DFT results

Formula & Space group & System & Functional & Remark & Result \\
\hline
trigonal Ni$_3$Co$_4$Ge$_2$ & No. 164 & - & hybrid DFT (HSE06) & - & density of electronic states g(E) within roughly 0.2 eV on either side of the Fermi level 0.186 states/eV per atom; spin polarization near the Fermi level 10.67 %; maximum local spin moment 1.968 μB \\
tetragonal ZrTi$_2$CuO & No. 140 & keeping the ZrTi$_2$PdO lattice & PBEsol+DMFT & - & largest screened d-shell local moment in the paramagnetic phase 0.311 μB; maximum instantaneous local moment of a d shell 1.628 μB; quasiparticle mass enhancement 1.306 \\
tetragonal CaSnS$_2$ & No. 123 & - & WC & - & minimum optical phonon frequency ω$_{min}$ at the Γ point (imaginary modes negative) 67.64 cm⁻¹ \\
cubic FeIr$_7$ & No. 225 & under 5 GPa pressure & DFT (LDA) & not the ground state & maximum local spin moment 0.000 μB; spin polarization near the Fermi level 23.91 % \\